| crystal | case | theory | remark | result |
|---|---|---|---|---|
| BaTiO<sub>3</sub>-based perovskite alloy with 1 Y on the Ba sublattice and 1 Al on the Ti sublattice per 8 formula units | one quasirandom arrangement, vanishing stress tensor, sp. gr. Cm | r2SCAN+rVV10 | not checked against measurements | share of O in the valence band edge 0.99; share of Ti in the conduction band edge 0.92; share of O in the conduction band edge 0.06 |
| BaZrO<sub>3</sub>-based perovskite alloy with 1 Sc on the Zr sublattice and 1 F on the O sublattice per 8 formula units | lowest in energy of the configurations tested, no applied stress, space group Pm | r2SCAN+rVV10 | not checked against measurements; its symmetry isn't settled | share of O in the valence band edge 0.99; share of Zr in the conduction band edge 0.86; share of Ba in the conduction band edge 0.06 |